La3Pd7Ge4 (space group Immm), (123) surface | r²SCAN (remark: on (123), with the saddle 0.69 eV below the gas) | r2SCAN H$_2$S(g) dissociative chemisorption barrier 0.00 eV
Ga4SnSb2Te (space group I-42m), start: r²SCAN | G0W0@r2SCAN | lowest direct QP gap from one-shot GW starting from r2SCAN 0.60 eV | energy of the minimum direct gap above E$_g$ in r²SCAN-based G₀W₀ 0.00 eV
C14 zirconium dialuminide (space group P6$_3$/mmc) | r²SCAN | elongation of the Wulff shape 1.02 | flatness of the Wulff construction 1 | fraction of the Wulff shape covered by the predominant {hkl} family 26 % | area-weighted mean surface energy from the Wulff construction 1.77 J/m^2 | nanoparticle formation energy (size 5 nm) -0.368 eV atom⁻¹ | sphericity of the Wulff shape 0.98
Sc$_6$SbS$_4$ (space group Cmcm) | r2SCAN+rVV10 | compression modulus 95 GPa
Cs$_{24}$Pr$_8$Sb$_{15}$O$_{45}$(BO$_3$) (space group P3m1) | r²SCAN | mass per unit volume 5.17 g cm⁻³ | formation energy with respect to competing phases 5 meV per atom
CsLaZnTe$_3$ (space group Cmcm) | DD-r2SCANH with spin-orbit coupling | calculated E$_g$ 2.55 eV [observed: band gap = 2.12 eV (orthorhombic, approximate)]
InTe$_2$ (space group Cmcm) | r2SCAN+rVV10 | total magnetic moment per atom 0.00 μB/atom
cerium monosilicide (space group Pnma) | r2SCAN+rVV10 | elongation of the Wulff shape 1.03 | flatness of the Wulff construction 1.18 | fraction of the Wulff shape covered by the predominant {hkl} family 25 % | area-weighted mean surface energy from the Wulff construction 1.192 J/m^2 | nanoparticle formation energy (size 5 nm) -0.499 eV atom⁻¹